Relaxed structures from a DFT study of Ni at the Σ3 (110) twist grain boundary in bcc Mo

They can include metastable forms and reference structures, such as a clean host or a free molecule. Learned potentials proposed many of the starting structures, and made any amorphous part.

A periodic cell (Mo155Ni), relaxed in r2SCAN with the first 24 atoms held:
156
Lattice="7.7178 5.4573 0 -7.7178 5.4573 0 -1.2939 -1.0299 29.1011" pbc="T T T"
Mo -3.859 4.106 0.008
Mo 3.859 4.106 0.008
Mo -3.859 6.834 0.008
Mo 3.859 6.834 0.008
Mo -1.278 2.285 0.075
Mo 1.276 3.164 0.08
Mo -1.278 5.014 0.075
Mo 6.44 5.014 0.075
Mo -6.442 5.892 0.08
Mo 1.276 5.893 0.08
Mo -1.278 7.742 0.075
Mo 1.276 8.621 0.08
Mo -3.873 1.317 26.81
Mo 1.288 2.204 26.816
Mo -3.873 4.046 26.81
Mo 3.845 4.046 26.81
Mo -6.43 4.932 26.816
Mo 1.288 4.933 26.816
Mo -3.873 6.774 26.81
Mo 1.288 7.661 26.816
Mo -1.293 0.379 26.88
Mo -1.293 3.108 26.88
Mo -1.293 5.836 26.88
Mo -1.293 8.565 26.88
Mo 0 1.363 2.289
Mo 2.575 2.277 2.277
Mo -2.574 3.182 2.276
Mo 0 4.091 2.29
Mo -5.143 5.006 2.277
Mo 2.575 5.006 2.276
Mo -2.573 5.91 2.277
Mo 5.144 5.91 2.277
Mo 0 6.821 2.289
Mo 2.575 7.735 2.277
Mo -2.573 8.639 2.276
Mo 0 9.549 2.291
Mo -1.287 2.279 4.509
Mo 1.287 3.183 4.507
Mo -3.859 4.095 4.503
Mo 3.859 4.094 4.503
Mo -1.288 5.007 4.507
Mo 6.43 5.007 4.508
Mo -6.43 5.911 4.508
Mo 1.288 5.911 4.508
Mo -3.859 6.824 4.502
Mo 3.858 6.824 4.501
Mo -1.288 7.736 4.509
Mo 1.287 8.64 4.507
Mo -0.002 1.369 6.739
Mo 2.575 2.276 6.742
Mo -2.576 3.188 6.738
Mo -0.001 4.095 6.741
Mo -5.144 5.006 6.741
Mo 2.574 5.006 6.74
Mo -2.576 5.915 6.74
Mo 5.142 5.916 6.741
Mo -0.002 6.826 6.739
Mo 2.575 7.735 6.741
Mo -2.577 8.645 6.739
Mo -0.001 9.555 6.741
Mo -1.289 2.281 8.972
Mo 1.284 3.186 8.969
Mo -3.86 4.1 8.981
Mo 3.856 4.096 8.977
Mo -1.292 5.01 8.97
Mo 6.429 5.013 8.972
Mo -6.43 5.915 8.976
Mo 1.285 5.915 8.969
Mo -3.862 6.824 8.979
Mo 3.858 6.829 8.974
Mo -1.289 7.741 8.976
Mo 1.287 8.645 8.97
Mo 0.002 1.378 11.194
Mo 2.573 2.272 11.215
Mo -2.579 3.19 11.205
Mo -0.007 4.101 11.185
Mo -5.156 5.013 11.218
Mo 2.571 5.011 11.191
Mo -2.583 5.914 11.214
Mo 5.147 5.915 11.198
Mo -0.007 6.829 11.181
Mo 2.574 7.741 11.198
Mo -2.577 8.641 11.199
Mo 0.009 9.568 11.199
Mo -1.269 2.291 13.404
Mo 1.274 3.182 13.388
Mo -1.278 5.03 13.395
Mo 6.458 5.029 13.382
Mo 1.271 5.907 13.388
Mo -1.286 7.766 13.396
Mo 1.269 8.616 13.385
Mo -3.871 4.087 13.5
Mo 3.86 4.087 13.454
Mo -6.397 5.9 13.495
Mo -3.872 6.82 13.476
Mo 3.859 6.807 13.454
Mo 0.001 1.323 15.658
Mo -5.154 3.105 15.743
Mo 2.566 3.07 15.733
Mo 0.009 4.028 15.69
Mo -2.586 4.928 15.741
Mo 5.13 4.934 15.737
Mo 2.571 5.822 15.739
Mo -0.004 6.765 15.68
Mo -2.62 7.634 15.749
Mo 0.022 9.512 15.695
Mo -2.604 2.216 15.753
Ni -5.081 5.809 15.826
Mo -1.29 0.381 17.94
Mo 1.301 2.174 17.902
Mo -1.29 3.109 17.932
Mo 3.851 4.019 17.941
Mo -3.888 4.061 17.912
Mo -6.451 4.938 17.929
Mo 1.28 4.934 17.929
Mo -1.293 5.837 17.938
Mo 3.852 6.752 17.942
Mo 1.281 7.668 17.934
Mo -1.289 8.568 17.933
Mo -3.854 6.766 17.968
Mo -2.584 2.219 20.147
Mo -0.001 4.013 20.141
Mo -0.008 6.753 20.15
Mo -0.01 1.297 20.152
Mo -5.153 3.114 20.152
Mo 2.562 3.115 20.158
Mo -2.574 4.934 20.159
Mo 5.142 4.938 20.155
Mo -5.155 5.841 20.154
Mo 2.564 5.839 20.157
Mo -2.574 7.666 20.164
Mo -0.013 9.478 20.161
Mo -1.293 0.39 22.392
Mo -3.864 1.3 22.387
Mo 1.276 2.203 22.389
Mo -1.291 3.115 22.395
Mo -3.865 4.029 22.389
Mo 3.854 4.029 22.389
Mo -6.44 4.933 22.387
Mo 1.275 4.933 22.388
Mo -1.293 5.843 22.39
Mo -3.865 6.758 22.387
Mo 1.277 7.66 22.39
Mo -1.292 8.574 22.396
Mo -0.009 1.301 24.614
Mo -2.578 2.205 24.613
Mo -5.153 3.12 24.602
Mo 2.564 3.119 24.602
Mo -7.727 4.03 24.613
Mo -0.009 4.03 24.612
Mo -2.577 4.934 24.613
Mo 5.14 4.934 24.616
Mo -5.153 5.848 24.604
Mo 2.565 5.848 24.603
Mo -0.008 6.759 24.615
Mo -2.576 7.662 24.614

A periodic cell (Mo155Ni), relaxed in r2SCAN with the first 24 atoms held:
156
Lattice="7.7178 5.4573 0 -7.7178 5.4573 0 -1.2939 -1.0299 29.1011" pbc="T T T"
Mo -3.859 4.106 0.008
Mo 3.859 4.106 0.008
Mo -3.859 6.834 0.008
Mo 3.859 6.834 0.008
Mo -1.278 2.285 0.075
Mo 1.276 3.164 0.08
Mo -1.278 5.014 0.075
Mo 6.44 5.014 0.075
Mo -6.442 5.892 0.08
Mo 1.276 5.893 0.08
Mo -1.278 7.742 0.075
Mo 1.276 8.621 0.08
Mo -3.873 1.317 26.81
Mo 1.288 2.204 26.816
Mo -3.873 4.046 26.81
Mo 3.845 4.046 26.81
Mo -6.43 4.932 26.816
Mo 1.288 4.933 26.816
Mo -3.873 6.774 26.81
Mo 1.288 7.661 26.816
Mo -1.293 0.379 26.88
Mo -1.293 3.108 26.88
Mo -1.293 5.836 26.88
Mo -1.293 8.565 26.88
Mo -0.001 1.363 2.29
Mo 2.574 2.277 2.277
Mo -2.575 3.182 2.276
Mo 0 4.091 2.288
Mo -5.144 5.006 2.276
Mo 2.574 5.006 2.276
Mo -2.574 5.909 2.276
Mo 5.144 5.91 2.276
Mo -0.001 6.82 2.289
Mo 2.574 7.735 2.277
Mo -2.574 8.64 2.277
Mo -0.001 9.547 2.289
Mo -1.289 2.278 4.509
Mo 1.287 3.183 4.506
Mo -3.86 4.095 4.502
Mo 3.859 4.095 4.502
Mo -1.29 5.006 4.508
Mo 6.429 5.007 4.509
Mo -6.432 5.908 4.506
Mo 1.286 5.91 4.508
Mo -3.861 6.823 4.502
Mo 3.857 6.823 4.503
Mo -1.289 7.734 4.509
Mo 1.286 8.639 4.508
Mo -0.002 1.368 6.739
Mo 2.573 2.274 6.738
Mo -2.578 3.187 6.738
Mo -0.003 4.096 6.741
Mo -5.146 5.002 6.743
Mo 2.573 5.006 6.744
Mo -2.576 5.914 6.74
Mo 5.138 5.915 6.74
Mo -0.003 6.824 6.74
Mo 2.574 7.734 6.739
Mo -2.578 8.645 6.737
Mo -0.001 9.553 6.741
Mo -1.292 2.277 8.97
Mo 1.286 3.184 8.963
Mo -3.864 4.096 8.975
Mo 3.855 4.097 8.977
Mo -1.295 5.009 8.972
Mo 6.426 5.01 8.97
Mo -6.433 5.912 8.972
Mo 1.286 5.916 8.968
Mo -3.868 6.83 8.966
Mo 3.862 6.836 8.986
Mo -1.293 7.735 8.975
Mo 1.277 8.631 8.98
Mo -0.008 1.372 11.189
Mo 2.571 2.28 11.201
Mo -2.555 3.219 11.232
Mo 0.007 4.083 11.165
Mo -5.149 5.01 11.195
Mo 2.568 5.011 11.197
Mo -2.588 5.912 11.203
Mo 5.142 5.916 11.203
Mo -0.031 6.788 11.219
Mo 2.57 7.739 11.201
Mo -2.575 8.64 11.2
Mo -0.006 9.554 11.188
Ni -1.228 5.044 13.307
Mo -1.288 2.326 13.4
Mo 1.241 3.207 13.381
Mo 6.435 5.031 13.394
Mo -6.445 5.907 13.395
Mo 1.273 5.91 13.39
Mo -3.835 6.796 13.437
Mo 3.872 6.821 13.445
Mo -1.292 7.747 13.393
Mo 1.255 8.623 13.379
Mo -3.857 4.074 13.473
Mo 3.856 4.086 13.454
Mo -2.539 4.948 15.639
Mo -0.015 6.766 15.636
Mo -0.001 1.31 15.68
Mo -2.587 2.209 15.744
Mo -5.133 3.111 15.729
Mo 2.567 3.093 15.739
Mo -0.014 4.033 15.657
Mo 5.128 4.941 15.743
Mo 2.575 5.829 15.736
Mo -2.593 7.691 15.748
Mo -0.003 9.504 15.678
Mo -5.124 5.83 15.753
Mo -1.29 0.385 17.942
Mo 1.278 2.213 17.934
Mo -1.289 3.123 17.917
Mo -3.86 4.018 17.938
Mo -6.433 4.939 17.934
Mo 1.272 4.94 17.918
Mo -1.3 5.84 17.915
Mo -3.851 6.743 17.932
Mo 3.85 6.752 17.945
Mo 1.275 7.664 17.928
Mo -1.287 8.57 17.935
Mo 3.849 4.026 17.95
Mo -0.008 4.03 20.148
Mo -0.006 6.753 20.146
Mo -0.007 1.3 20.15
Mo -2.576 2.211 20.159
Mo -5.151 3.115 20.155
Mo 2.566 3.113 20.152
Mo -2.573 4.938 20.151
Mo 5.142 4.939 20.158
Mo -5.151 5.841 20.156
Mo 2.563 5.845 20.157
Mo -2.575 7.665 20.157
Mo -0.006 9.481 20.152
Mo -1.292 0.388 22.395
Mo -3.864 1.302 22.388
Mo 1.277 2.205 22.388
Mo -1.291 3.117 22.393
Mo -3.864 4.029 22.388
Mo 3.853 4.03 22.389
Mo -6.439 4.934 22.386
Mo 1.277 4.934 22.387
Mo -1.292 5.845 22.394
Mo -3.863 6.758 22.387
Mo 1.277 7.662 22.388
Mo -1.29 8.574 22.394
Mo -0.008 1.302 24.613
Mo -2.576 2.205 24.615
Mo -5.151 3.121 24.602
Mo 2.565 3.121 24.602
Mo -7.726 4.031 24.615
Mo -0.008 4.031 24.615
Mo -2.575 4.935 24.613
Mo 5.141 4.934 24.613
Mo -5.153 5.849 24.604
Mo 2.565 5.849 24.605
Mo -0.007 6.76 24.614
Mo -2.577 7.663 24.614

A periodic cell (Mo155Ni), relaxed in r2SCAN with the first 24 atoms held:
156
Lattice="7.7178 5.4573 0 -7.7178 5.4573 0 -1.2939 -1.0299 29.1011" pbc="T T T"
Mo -3.859 4.106 0.008
Mo 3.859 4.106 0.008
Mo -3.859 6.834 0.008
Mo 3.859 6.834 0.008
Mo -1.278 2.285 0.075
Mo 1.276 3.164 0.08
Mo -1.278 5.014 0.075
Mo 6.44 5.014 0.075
Mo -6.442 5.892 0.08
Mo 1.276 5.893 0.08
Mo -1.278 7.742 0.075
Mo 1.276 8.621 0.08
Mo -3.873 1.317 26.81
Mo 1.288 2.204 26.816
Mo -3.873 4.046 26.81
Mo 3.845 4.046 26.81
Mo -6.43 4.932 26.816
Mo 1.288 4.933 26.816
Mo -3.873 6.774 26.81
Mo 1.288 7.661 26.816
Mo -1.293 0.379 26.88
Mo -1.293 3.108 26.88
Mo -1.293 5.836 26.88
Mo -1.293 8.565 26.88
Mo 0.001 1.359 2.289
Mo 2.576 2.273 2.276
Mo -2.573 3.177 2.277
Mo 0.001 4.087 2.29
Mo -5.142 5.002 2.276
Mo 2.576 5.002 2.276
Mo -2.573 5.906 2.276
Mo 5.146 5.906 2.276
Mo 0.002 6.817 2.289
Mo 2.576 7.73 2.277
Mo -2.572 8.635 2.277
Mo 0.002 9.545 2.289
Mo -1.286 2.269 4.508
Mo 1.29 3.174 4.508
Mo -3.855 4.086 4.502
Mo 3.862 4.086 4.503
Mo -1.285 5 4.507
Mo 6.433 4.999 4.509
Mo -6.427 5.902 4.507
Mo 1.29 5.902 4.508
Mo -3.857 6.815 4.502
Mo 3.86 6.814 4.502
Mo -1.285 7.727 4.508
Mo 1.29 8.632 4.508
Mo 0.003 1.355 6.741
Mo 2.579 2.264 6.74
Mo -2.572 3.176 6.737
Mo 0.004 4.083 6.739
Mo -5.141 4.994 6.742
Mo 2.58 4.993 6.742
Mo -2.571 5.906 6.742
Mo 5.145 5.901 6.743
Mo 0.002 6.813 6.741
Mo 2.579 7.72 6.739
Mo -2.573 8.631 6.737
Mo 0.003 9.541 6.739
Mo -1.286 2.265 8.964
Mo 1.292 3.172 8.969
Mo -3.849 4.076 8.967
Mo 3.856 4.07 8.987
Mo -1.285 4.995 8.973
Mo 6.431 4.99 8.969
Mo -6.423 5.897 8.97
Mo 1.292 5.897 8.97
Mo -3.854 6.811 8.975
Mo 3.862 6.809 8.978
Mo -1.276 7.733 8.982
Mo 1.292 8.628 8.974
Mo -0.008 1.367 11.162
Mo 2.554 2.226 11.233
Mo -2.57 3.165 11.201
Mo 0.009 4.078 11.19
Mo -5.127 4.989 11.199
Mo 2.575 4.988 11.204
Mo -2.568 5.894 11.196
Mo 5.149 5.891 11.199
Mo 0.006 6.811 11.189
Mo 2.575 7.721 11.2
Mo -2.571 8.622 11.204
Mo 0.03 9.577 11.22
Ni -6.487 5.872 13.284
Mo -1.236 2.243 13.374
Mo 1.291 3.124 13.406
Mo -3.874 4.083 13.436
Mo -1.27 5.002 13.391
Mo 6.446 5 13.39
Mo 1.283 5.881 13.399
Mo -1.254 7.745 13.376
Mo 1.289 8.623 13.397
Mo 3.843 4.057 13.451
Mo -3.863 6.798 13.476
Mo 3.862 6.795 13.455
Mo -5.193 5.85 15.635
Mo 0.008 1.321 15.653
Mo -2.576 2.231 15.732
Mo -5.138 3.102 15.746
Mo -0.005 4.046 15.676
Mo -2.604 4.956 15.747
Mo 5.133 4.956 15.734
Mo -0.004 6.77 15.68
Mo -2.594 7.672 15.724
Mo -0.005 9.503 15.655
Mo 2.582 3.124 15.758
Mo 2.581 5.845 15.752
Mo -1.283 0.398 17.922
Mo 1.277 2.215 17.918
Mo -1.288 3.123 17.933
Mo -3.876 4.048 17.929
Mo 3.861 4.039 17.948
Mo -6.429 4.955 17.912
Mo 1.279 4.953 17.943
Mo -1.294 5.854 17.932
Mo -3.867 6.771 17.938
Mo 3.86 6.766 17.949
Mo 1.278 7.681 17.936
Mo -1.285 8.586 17.93
Mo -0.005 1.305 20.148
Mo -5.154 5.854 20.15
Mo -0.007 9.497 20.147
Mo -2.575 2.223 20.152
Mo -5.152 3.128 20.155
Mo 2.566 3.124 20.158
Mo -0.006 4.036 20.15
Mo 5.146 4.948 20.157
Mo -2.576 4.951 20.155
Mo 2.567 5.853 20.158
Mo -0.007 6.768 20.152
Mo -2.576 7.676 20.155
Mo -1.291 0.396 22.393
Mo -3.863 1.309 22.389
Mo 1.277 2.212 22.387
Mo -1.291 3.124 22.394
Mo -3.864 4.038 22.387
Mo 3.854 4.036 22.388
Mo -6.44 4.942 22.387
Mo 1.278 4.941 22.389
Mo -1.292 5.853 22.392
Mo -3.863 6.767 22.388
Mo 1.277 7.67 22.388
Mo -1.291 8.582 22.396
Mo -0.008 1.306 24.615
Mo -2.577 2.209 24.613
Mo -5.152 3.124 24.604
Mo 2.565 3.125 24.604
Mo -7.726 4.035 24.614
Mo -0.009 4.035 24.613
Mo -2.577 4.937 24.614
Mo 5.141 4.939 24.615
Mo -5.153 5.853 24.602
Mo 2.565 5.853 24.603
Mo -0.008 6.763 24.615
Mo -2.577 7.667 24.613

A periodic cell (Mo155Ni), relaxed in r2SCAN with the first 24 atoms held:
156
Lattice="7.7178 5.4573 0 -7.7178 5.4573 0 -1.2939 -1.0299 29.1011" pbc="T T T"
Mo -3.859 4.106 0.008
Mo 3.859 4.106 0.008
Mo -3.859 6.834 0.008
Mo 3.859 6.834 0.008
Mo -1.278 2.285 0.075
Mo 1.276 3.164 0.08
Mo -1.278 5.014 0.075
Mo 6.44 5.014 0.075
Mo -6.442 5.892 0.08
Mo 1.276 5.893 0.08
Mo -1.278 7.742 0.075
Mo 1.276 8.621 0.08
Mo -3.873 1.317 26.81
Mo 1.288 2.204 26.816
Mo -3.873 4.046 26.81
Mo 3.845 4.046 26.81
Mo -6.43 4.932 26.816
Mo 1.288 4.933 26.816
Mo -3.873 6.774 26.81
Mo 1.288 7.661 26.816
Mo -1.293 0.379 26.88
Mo -1.293 3.108 26.88
Mo -1.293 5.836 26.88
Mo -1.293 8.565 26.88
Mo 0 1.359 2.29
Mo 2.575 2.273 2.276
Mo -2.574 3.178 2.277
Mo 0 4.087 2.288
Mo -5.143 5.002 2.277
Mo 2.575 5.002 2.277
Mo -2.574 5.906 2.276
Mo 5.144 5.906 2.275
Mo 0 6.816 2.29
Mo 2.574 7.731 2.276
Mo -2.573 8.635 2.277
Mo 0 9.544 2.289
Mo -1.288 2.269 4.507
Mo 1.288 3.174 4.508
Mo -3.858 4.086 4.502
Mo 3.86 4.087 4.5
Mo -1.288 4.999 4.509
Mo 6.43 4.998 4.508
Mo -6.43 5.902 4.506
Mo 1.287 5.902 4.507
Mo -3.859 6.816 4.503
Mo 3.859 6.815 4.503
Mo -1.287 7.726 4.508
Mo 1.288 8.631 4.508
Mo 0 1.356 6.74
Mo 2.576 2.262 6.739
Mo -2.577 3.175 6.74
Mo 0 4.082 6.739
Mo -5.143 4.993 6.742
Mo 2.574 4.992 6.742
Mo -2.575 5.902 6.739
Mo 5.142 5.903 6.738
Mo -0.001 6.811 6.741
Mo 2.575 7.721 6.74
Mo -2.576 8.631 6.74
Mo 0 9.54 6.739
Mo -1.288 2.265 8.968
Mo 1.286 3.17 8.971
Mo -3.858 4.083 8.978
Mo 3.857 4.078 8.973
Mo -1.291 4.992 8.978
Mo 6.43 4.993 8.968
Mo -6.429 5.898 8.969
Mo 1.285 5.895 8.972
Mo -3.86 6.808 8.98
Mo 3.859 6.811 8.977
Mo -1.29 7.719 8.971
Mo 1.286 8.624 8.975
Mo 0.005 1.349 11.181
Mo 2.576 2.259 11.203
Mo -2.578 3.175 11.215
Mo -0.005 4.073 11.191
Mo -5.139 4.991 11.211
Mo 2.568 4.991 11.2
Mo -2.566 5.891 11.219
Mo 5.143 5.894 11.19
Mo -0.014 6.796 11.201
Mo 2.573 7.721 11.199
Mo -2.577 8.622 11.197
Mo 0.003 9.535 11.181
Mo -1.27 2.266 13.375
Mo 1.268 3.165 13.407
Mo 6.447 5.003 13.382
Mo -6.441 5.881 13.395
Mo 1.258 5.88 13.384
Mo -1.274 7.744 13.388
Mo 1.287 8.605 13.4
Mo -3.846 4.066 13.479
Mo 3.858 4.076 13.454
Mo -1.328 4.997 13.499
Mo -3.858 6.8 13.483
Mo 3.859 6.799 13.457
Mo -0.017 1.336 15.684
Mo -2.568 2.262 15.725
Mo -0.008 4.05 15.657
Mo 5.142 4.962 15.733
Mo -5.136 5.859 15.742
Mo 2.585 5.855 15.743
Mo -0.016 6.768 15.698
Mo -2.57 7.681 15.739
Mo 0.002 9.512 15.678
Mo 2.6 3.113 15.758
Mo -5.096 3.157 15.757
Ni -2.636 4.976 15.85
Mo -1.285 0.404 17.928
Mo 1.285 2.229 17.929
Mo -1.306 3.167 17.901
Mo 3.863 4.04 17.941
Mo -6.43 4.961 17.935
Mo 1.286 4.957 17.938
Mo -1.269 5.861 17.934
Mo -3.83 6.732 17.911
Mo 3.867 6.774 17.94
Mo 1.286 7.686 17.932
Mo -1.285 8.587 17.935
Mo -3.868 4.028 17.97
Mo -0.007 1.325 20.14
Mo 2.58 3.117 20.146
Mo 0 9.498 20.15
Mo -2.567 2.222 20.159
Mo -5.149 3.127 20.163
Mo 0.002 4.04 20.151
Mo -2.566 4.954 20.156
Mo 5.149 4.955 20.156
Mo -5.149 5.861 20.158
Mo 2.571 5.856 20.155
Mo 0.005 6.774 20.161
Mo -2.569 7.681 20.153
Mo -1.286 0.397 22.393
Mo -3.86 1.311 22.389
Mo 1.281 2.215 22.389
Mo -1.287 3.127 22.395
Mo -3.859 4.04 22.387
Mo 3.857 4.04 22.387
Mo -6.436 4.946 22.383
Mo 1.282 4.94 22.384
Mo -1.289 5.855 22.393
Mo -3.859 6.768 22.39
Mo 1.281 7.671 22.389
Mo -1.288 8.585 22.396
Mo -0.005 1.307 24.612
Mo -2.574 2.211 24.613
Mo -5.151 3.127 24.603
Mo 2.568 3.126 24.602
Mo -7.724 4.037 24.616
Mo -0.005 4.038 24.614
Mo -2.574 4.94 24.614
Mo 5.144 4.94 24.613
Mo -5.15 5.854 24.603
Mo 2.568 5.853 24.605
Mo -0.005 6.764 24.613
Mo -2.575 7.668 24.613

A periodic cell (Mo155Ni), relaxed in r2SCAN with the first 24 atoms held:
156
Lattice="7.7178 5.4573 0 -7.7178 5.4573 0 -1.2939 -1.0299 29.1011" pbc="T T T"
Mo -3.859 4.106 0.008
Mo 3.859 4.106 0.008
Mo -3.859 6.834 0.008
Mo 3.859 6.834 0.008
Mo -1.278 2.285 0.075
Mo 1.276 3.164 0.08
Mo -1.278 5.014 0.075
Mo 6.44 5.014 0.075
Mo -6.442 5.892 0.08
Mo 1.276 5.893 0.08
Mo -1.278 7.742 0.075
Mo 1.276 8.621 0.08
Mo -3.873 1.317 26.81
Mo 1.288 2.204 26.816
Mo -3.873 4.046 26.81
Mo 3.845 4.046 26.81
Mo -6.43 4.932 26.816
Mo 1.288 4.933 26.816
Mo -3.873 6.774 26.81
Mo 1.288 7.661 26.816
Mo -1.293 0.379 26.88
Mo -1.293 3.108 26.88
Mo -1.293 5.836 26.88
Mo -1.293 8.565 26.88
Mo -0.001 1.37 2.289
Mo 2.574 2.286 2.277
Mo -2.574 3.189 2.276
Mo -0.001 4.099 2.289
Mo -5.144 5.014 2.275
Mo 2.574 5.014 2.276
Mo -2.575 5.918 2.277
Mo 5.143 5.918 2.277
Mo -0.001 6.828 2.289
Mo 2.574 7.743 2.277
Mo -2.575 8.647 2.276
Mo -0.001 9.557 2.29
Mo -1.29 2.293 4.508
Mo 1.286 3.197 4.507
Mo -3.861 4.109 4.503
Mo 3.857 4.109 4.504
Mo -1.288 5.022 4.507
Mo 6.428 5.021 4.508
Mo -6.432 5.926 4.507
Mo 1.286 5.925 4.506
Mo -3.86 6.838 4.501
Mo 3.857 6.837 4.501
Mo -1.289 7.751 4.508
Mo 1.286 8.654 4.506
Mo -0.003 1.389 6.74
Mo 2.572 2.297 6.743
Mo -2.579 3.208 6.738
Mo -0.004 4.116 6.74
Mo -5.145 5.026 6.74
Mo 2.573 5.027 6.74
Mo -2.579 5.939 6.739
Mo 5.14 5.939 6.74
Mo -0.003 6.847 6.741
Mo 2.572 7.754 6.741
Mo -2.579 8.666 6.738
Mo -0.003 9.576 6.741
Mo -1.291 2.307 8.977
Mo 1.283 3.216 8.967
Mo -3.864 4.125 8.974
Mo 3.855 4.127 8.977
Mo -1.294 5.038 8.969
Mo 6.426 5.038 8.972
Mo -6.436 5.944 8.974
Mo 1.282 5.942 8.97
Mo -3.863 6.857 8.975
Mo 3.853 6.853 8.974
Mo -1.29 7.771 8.973
Mo 1.285 8.673 8.968
Mo -0.003 1.409 11.19
Mo 2.563 2.311 11.202
Mo -2.586 3.218 11.191
Mo -0.01 4.133 11.19
Mo -5.147 5.044 11.194
Mo 2.567 5.041 11.204
Mo -2.581 5.951 11.194
Mo 5.143 5.955 11.212
Mo -0.005 6.869 11.183
Mo 2.565 7.772 11.201
Mo -2.576 8.688 11.21
Mo -0.002 9.604 11.2
Mo -1.274 2.358 13.437
Mo 1.264 3.219 13.408
Mo -3.869 4.111 13.447
Mo -1.289 5.08 13.377
Mo 6.447 5.109 13.434
Mo -6.459 5.972 13.439
Mo 1.268 5.951 13.396
Mo -3.876 6.838 13.45
Mo -1.286 7.808 13.392
Mo 1.269 8.691 13.401
Mo 3.851 4.109 13.451
Mo 3.854 6.841 13.46
Ni -0.022 1.298 15.668
Mo -2.583 2.173 15.731
Mo 2.525 3.031 15.744
Mo -0.023 4.03 15.688
Mo -2.585 4.895 15.738
Mo 5.137 4.906 15.741
Mo -5.162 5.762 15.738
Mo -0.013 6.75 15.685
Mo -2.6 7.625 15.74
Mo -0.005 9.465 15.694
Mo -5.157 3.054 15.76
Mo 2.563 5.785 15.751
Mo -1.303 0.353 17.931
Mo 1.268 2.171 17.926
Mo -1.278 3.053 17.905
Mo -3.869 3.988 17.94
Mo 3.843 3.988 17.945
Mo -6.467 4.931 17.914
Mo 1.265 4.906 17.938
Mo -1.302 5.815 17.936
Mo -3.875 6.718 17.948
Mo 1.272 7.633 17.94
Mo -1.299 8.54 17.939
Mo 3.848 6.716 17.951
Mo -0.012 4.001 20.147
Mo -0.014 1.274 20.15
Mo -2.581 2.188 20.155
Mo -5.163 3.098 20.15
Mo 2.561 3.092 20.164
Mo -2.576 4.905 20.15
Mo 5.133 4.911 20.166
Mo -5.159 5.816 20.153
Mo 2.561 5.82 20.156
Mo -0.014 6.731 20.157
Mo -2.585 7.642 20.157
Mo -0.015 9.46 20.15
Mo -1.295 0.374 22.391
Mo -3.868 1.285 22.386
Mo 1.272 2.188 22.386
Mo -1.295 3.101 22.395
Mo -3.868 4.014 22.389
Mo 3.849 4.014 22.39
Mo -6.446 4.918 22.39
Mo 1.274 4.918 22.391
Mo -1.297 5.83 22.392
Mo -3.869 6.741 22.387
Mo 1.274 7.645 22.388
Mo -1.298 8.558 22.396
Mo -0.01 1.294 24.614
Mo -2.579 2.196 24.613
Mo -5.155 3.111 24.602
Mo 2.563 3.112 24.602
Mo -7.728 4.024 24.614
Mo -0.01 4.023 24.613
Mo -2.579 4.926 24.614
Mo 5.138 4.926 24.614
Mo -5.155 5.842 24.603
Mo 2.562 5.842 24.605
Mo -0.01 6.751 24.614
Mo -2.578 7.653 24.615
